First-principles data

- GaBBi2 (space group P3m1): PBEsol DOS near EF (about ±0.2 eV) 0.235 states/eV per atom, Fermi-surface average of vF 4.296 10⁵ m/s
- Mo2WNbS8 (space group #156), +0.75% biaxial strain in the (0001) plane: LDA (remark: doubtful: the average over energy may be far from the value at the Fermi level itself, and can even change the other way) DOS near EF (about ±0.4 eV) 0.189 states/eV per atom